DFT results

tetragonal Y2O2Te (space group I4/mmm), +1% equibiaxial strain in (110) by optB88-vdW => theoretical smallest direct gap 2.202 eV
tetragonal hafnium ruthenium palladium phosphide Hf2RuPdP2 (space group I-42d) by DFT-r2SCAN => volume per atom 18 Å^3/atom
orthorhombic niobium tungsten rhenium telluride NbWRe2Te8 (space group Pmm2) by DFT-r2SCAN (remark: doubtful: it includes the strain energy of another functional's geometry) => ΔEf -0.1 eV atom⁻¹
rhombohedral rubidium yttrium bismuth hydride RbYBiH (space group R3m), with the lattice vectors of RbInBiH by HSE12s => theoretical band gap Eg 2.0 eV
Ag2AlTlS4 (space group I-4) by PET-OMat-S (machine-learned potential) => lowest q = 0 optical phonon frequency ν_opt (minus sign if imaginary) 32.82 cm-1
cubic yttrium manganese sulfide Y2MnS4 (space group Fd-3m), +3% strain applied along the [001] axis by mBEEF => me* 0.33 m_e
triclinic CuS2O7 (space group P-1) by vdW-DF2 => total magnetic moment per atom 0.1 μB/atom
rhombohedral KNbO3, shear strain of +1.5% between the [11-20] and [1-100] directions by DFT-PBEsol => me* 0.60 m_e